DFT results

Crystal, Space group, Functional, Result
Rb4UPu3S8 (rubidium uranium plutonium sulfide), "R-3m, rhombohedral", r2SCAN+rVV10, number of electrons in occupied 5f states per Pu atom 5.3; VBM-referenced center of mass of the occupied Pu 5f partial DOS -1.05 eV; number of electrons in occupied 3p states per S atom 4.7; VBM-referenced center of mass of the occupied S 3p partial DOS -3.43 eV
La5GaGe2 (lanthanum gallium germanide), "I4/mcm, tetragonal", DFT (r2SCAN), "number of electrons in occupied 4p states per Ga atom 2.3; gallium 4p band centre (filled states only, Fermi level at zero) -1.10 eV; number of electrons in occupied 4s states per Ge atom 1.3; germanium 4s band centre (filled states only, Fermi level at zero) -8.03 eV; number of electrons in occupied 4p states per Ge atom 2.8; germanium 4p band centre (filled states only, Fermi level at zero) -1.99 eV"
IrMoTe4 (iridium molybdenum telluride), "P1, triclinic", r2SCAN+rVV10, number of electrons in occupied 5d states per Ir atom 8.0; VBM-referenced center of mass of the occupied Ir 5d partial DOS -3.68 eV; number of electrons in occupied 4d states per Mo atom 5.4; VBM-referenced center of mass of the occupied Mo 4d partial DOS -2.74 eV; number of electrons in occupied 5s states per Te atom 1.8; VBM-referenced center of mass of the occupied Te 5s partial DOS -11.88 eV
K2Cr2UTe6 (potassium chromium uranium telluride), "C2/m, monoclinic", r2SCAN+rVV10, number of electrons in occupied 3p states per K atom 6.0; VBM-referenced center of mass of the occupied K 3p partial DOS -14.50 eV; number of electrons in occupied 3d states per Cr atom 4.8; VBM-referenced center of mass of the occupied Cr 3d partial DOS -2.10 eV; number of electrons in occupied 6d states per U atom 2.4; number of electrons in occupied 5f states per U atom 3.0
Ta-Ru-Sn compound Ta2Ru3Sn, "Pmmm, orthorhombic", DFT (r2SCAN), "number of electrons in occupied 5d states per Ta atom 3.7; tantalum 5d band centre (filled states only, Fermi level at zero) -3.51 eV; number of electrons in occupied 4d states per Ru atom 7.4; ruthenium 4d band centre (filled states only, Fermi level at zero) -3.17 eV; number of electrons in occupied 5s states per Sn atom 1.2; tin 5s band centre (filled states only, Fermi level at zero) -9.19 eV"
EuSb2F12, "C2, monoclinic", r2SCAN+rVV10, number of electrons in occupied 4f states per Eu atom 6.9
RbMnOSe, Pmmn, DFT (r2SCAN), "number of electrons in occupied 4p states per Se atom 4.8; selenium 4p band centre (filled states only, Fermi level at zero) -2.46 eV"
PuNF, "P4/nmm, tetragonal", DFT (r2SCAN), number of electrons in occupied 6d states per Pu atom 1.4; VBM-referenced center of mass of the occupied Pu 6d partial DOS -3.95 eV; number of electrons in occupied 5f states per Pu atom 4.9; VBM-referenced center of mass of the occupied Pu 5f partial DOS -1.45 eV; number of electrons in occupied 2p states per N atom 3.7; VBM-referenced center of mass of the occupied N 2p partial DOS -2.85 eV
EuThGe2O7, C2, DFT (r2SCAN), number of electrons in occupied 4f states per Eu atom 6.9
LaCu2PuO2Se2, "P4mm, tetragonal", DFT (r2SCAN), number of electrons in occupied 6d states per Pu atom 1.3; VBM-referenced center of mass of the occupied Pu 6d partial DOS -4.88 eV; number of electrons in occupied 5f states per Pu atom 5.3; VBM-referenced center of mass of the occupied Pu 5f partial DOS -1.05 eV; number of electrons in occupied 2p states per O atom 4.7; VBM-referenced center of mass of the occupied O 2p partial DOS -4.66 eV
Zr6BCl14, Cmce, DFT (r2SCAN), number of electrons in occupied 4d states per Zr atom 2.7; number of electrons in occupied 2p states per B atom 2.6; VBM-referenced center of mass of the occupied B 2p partial DOS -2.17 eV; number of electrons in occupied 3p states per Cl atom 5.4; VBM-referenced center of mass of the occupied Cl 3p partial DOS -4.34 eV
Mn-Co-Pt compound Mn2CoPt9, "P4/mmm, tetragonal", DFT (r2SCAN), "number of electrons in occupied 3d states per Mn atom 5.5; manganese 3d band centre (filled states only, Fermi level at zero) -2.90 eV; number of electrons in occupied 3d states per Co atom 7.5; cobalt 3d band centre (filled states only, Fermi level at zero) -3.02 eV; number of electrons in occupied 5d states per Pt atom 9.0; platinum 5d band centre (filled states only, Fermi level at zero) -3.53 eV"
CsCeTeSe, "P-3m1, trigonal", r2SCAN+rVV10, number of electrons in occupied 5p states per Cs atom 6.0; VBM-referenced center of mass of the occupied Cs 5p partial DOS -9.35 eV; number of electrons in occupied 5d states per Ce atom 1.7; number of electrons in occupied 4f states per Ce atom 1.2; VBM-referenced center of mass of the occupied Ce 4f partial DOS -0.28 eV; number of electrons in occupied 5s states per Te atom 1.7
CeYCu2O2Se2, "P4mm, tetragonal", DFT (r2SCAN), number of electrons in occupied 5d states per Ce atom 1.3; VBM-referenced center of mass of the occupied Ce 5d partial DOS -5.30 eV; number of electrons in occupied 4f states per Ce atom 1.2; VBM-referenced center of mass of the occupied Ce 4f partial DOS -0.59 eV; number of electrons in occupied 4d states per Y atom 1.3; VBM-referenced center of mass of the occupied Y 4d partial DOS -5.34 eV
Pt-Ni-Al compound Pt2NiAl, "I4/mmm, tetragonal", DFT (r2SCAN), "number of electrons in occupied 5d states per Pt atom 9.0; platinum 5d band centre (filled states only, Fermi level at zero) -3.95 eV; number of electrons in occupied 3d states per Ni atom 8.8; nickel 3d band centre (filled states only, Fermi level at zero) -1.91 eV; number of electrons in occupied 3p states per Al atom 2.3; aluminum 3p band centre (filled states only, Fermi level at zero) -4.73 eV"
Ca5Si2Sb, "I4/mcm, tetragonal", DFT (r2SCAN), number of electrons in occupied 3p states per Si atom 4.1; VBM-referenced center of mass of the occupied Si 3p partial DOS -1.92 eV; number of electrons in occupied 5s states per Sb atom 1.8; VBM-referenced center of mass of the occupied Sb 5s partial DOS -9.46 eV; number of electrons in occupied 5p states per Sb atom 4.9; VBM-referenced center of mass of the occupied Sb 5p partial DOS -2.61 eV
Bi5Ge2O12, "C2/m, monoclinic", DFT (r2SCAN), number of electrons in occupied 6s states per Bi atom 1.7; VBM-referenced center of mass of the occupied Bi 6s partial DOS -8.65 eV; number of electrons in occupied 6p states per Bi atom 1.3; VBM-referenced center of mass of the occupied Bi 6p partial DOS -4.31 eV; number of electrons in occupied 4s states per Ge atom 0.6; VBM-referenced center of mass of the occupied Ge 4s partial DOS -8.28 eV
Cu3AsO6, C2/c, DFT (r2SCAN), number of electrons in occupied 2p states per O atom 5.0; VBM-referenced center of mass of the occupied O 2p partial DOS -3.90 eV
MnAuBr4 (manganese gold bromide), "P-1, triclinic", r2SCAN+U+rVV10, number of electrons in occupied 3d states per Mn atom 5.2; VBM-referenced center of mass of the occupied Mn 3d partial DOS -3.57 eV; number of electrons in occupied 5d states per Au atom 9.5; VBM-referenced center of mass of the occupied Au 5d partial DOS -3.21 eV; number of electrons in occupied 4p states per Br atom 5.4; VBM-referenced center of mass of the occupied Br 4p partial DOS -2.46 eV
CrGeOS, "P1, triclinic", DFT (r2SCAN), number of electrons in occupied 2p states per O atom 5.0; VBM-referenced center of mass of the occupied O 2p partial DOS -4.88 eV; number of electrons in occupied 3p states per S atom 4.5; VBM-referenced center of mass of the occupied S 3p partial DOS -3.87 eV
Fe-Ga compound Fe3Ga2, "C2/m, monoclinic", DFT (r2SCAN), "number of electrons in occupied 3d states per Fe atom 6.8; iron 3d band centre (filled states only, Fermi level at zero) -2.66 eV; number of electrons in occupied 4s states per Ga atom 1.2; gallium 4s band centre (filled states only, Fermi level at zero) -7.48 eV; number of electrons in occupied 4p states per Ga atom 2.6; gallium 4p band centre (filled states only, Fermi level at zero) -4.24 eV"
K4Ce3AgS8, R-3m, r2SCAN+rVV10, "number of electrons in occupied 3p states per K atom 6.0; potassium 3p band centre (filled states only, Fermi level at zero) -13.74 eV; number of electrons in occupied 4d states per Ag atom 9.9; silver 4d band centre (filled states only, Fermi level at zero) -2.86 eV; number of electrons in occupied 5d states per Ce atom 2.0; number of electrons in occupied 4f states per Ce atom 1.0"
Mn-Al compound MnAl3, "Pnma, orthorhombic", DFT (r2SCAN), "number of electrons in occupied 3d states per Mn atom 5.8; manganese 3d band centre (filled states only, Fermi level at zero) -2.47 eV; number of electrons in occupied 3p states per Al atom 2.2; aluminum 3p band centre (filled states only, Fermi level at zero) -4.21 eV"
YVO3 (yttrium vanadium oxide), "P21/c, monoclinic", r2SCAN+U, number of electrons in occupied 4d states per Y atom 1.2; VBM-referenced center of mass of the occupied Y 4d partial DOS -4.68 eV; number of electrons in occupied 3d states per V atom 3.1; VBM-referenced center of mass of the occupied V 3d partial DOS -2.45 eV; number of electrons in occupied 2p states per O atom 5.0; VBM-referenced center of mass of the occupied O 2p partial DOS -4.17 eV